Calculated properties

Crystal  Space group  System  Method  Remark  Result
Al2Ti  Cmmm  -  DFT (PBE)  -  density of electronic states g(E) within roughly 0.4 eV on either side of the Fermi level 0.496 states/eV per atom
WTiV2O8  Pm  -  DFT (PBEsol)  -  density of electronic states g(E) within roughly 0.4 eV on either side of the Fermi level 0.405 states/eV per atom; spin polarisation near the Fermi level 58.94 %; largest on-site spin moment 1.467 Bohr magnetons
Ac3In  P63/mmc  -  r2SCAN+D3(BJ)  -  density of electronic states g(E) within roughly 0.4 eV on either side of the Fermi level 1.005 states/eV per atom
Ga6N3P2As  P1  neutral vacancy on the gallium sublattice (V_Ga) (site 1 of 6), 24-atom cell  DFT (PBEsol)  -  density of electronic states g(E) within roughly 0.4 eV on either side of the Fermi level 0.207 states/eV per atom
Al12W  Im-3  -  DFT (PBE)  -  density of electronic states g(E) within roughly 0.4 eV on either side of the Fermi level 0.338 states/eV per atom
CuZnS2  P-4m2  In substituting for Zn, 25% In  TPSS  doubtful  density of electronic states g(E) within roughly 0.4 eV on either side of the Fermi level 0.544 states/eV per atom
NiTaSi  F-43m  neutral vacancy on the silicon sublattice (V_Si), 24-atom cell  DFT (PBEsol)  -  density of electronic states g(E) within roughly 0.4 eV on either side of the Fermi level 0.463 states/eV per atom
Al6Cu2CoIr3  Amm2  -  DFT (PBE)  -  density of electronic states g(E) within roughly 0.4 eV on either side of the Fermi level 0.352 states/eV per atom
NbTi3C4  Pmmm  N substituting for C (site 3 of 3), 1 in 16  DFT (PBE)  -  density of electronic states g(E) within roughly 0.4 eV on either side of the Fermi level 0.272 states/eV per atom
MoNb  Cmmm  neutral niobium-on-molybdenum antisite defect (Nb_Mo), 32-atom cell  DFT (r2SCAN)  -  density of electronic states g(E) within roughly 0.4 eV on either side of the Fermi level 0.688 states/eV per atom
TiTaSe4  P-6m2  neutral vacancy on the selenium sublattice (V_Se) (next to 3 Ta), 24-atom cell  DFT (r2SCAN)  -  density of electronic states g(E) within roughly 0.4 eV on either side of the Fermi level 0.395 states/eV per atom
Cu4NiCo  R-3m  neutral copper-on-nickel antisite defect (Cu_Ni), 24-atom cell  DFT (PBEsol)  -  density of electronic states g(E) within roughly 0.4 eV on either side of the Fermi level 1.015 states/eV per atom; spin polarisation near the Fermi level -49.91 %; total spin moment per cell 6.559 Bohr magnetons; largest on-site spin moment 1.520 Bohr magnetons